Formula	Space group	System	measured	Theory	Elastic shear modulus [GPa]	E [GPa]
Ni	Fm-3m	no spin	Ni (Fm-3m): shear modulus = 76 GPa (electroformed); Ni (fcc, Fm-3m): Young's modulus = 207 GPa (average)	DFT (r2SCAN)	78	211